Calculated properties

crystal  case  functional  remark  C_Q(⁷¹Ga) [MHz]
a-InGaZnO₄ (cooling rate 270 K/ps)  Ga atom (bonded to 5 O at 1.87 to 2.01 Å), sample 8, generated by quenching, no defect introduced  HSE06 on r2SCAN geometries  such values missed their lab check; a learned potential made the glass  14.0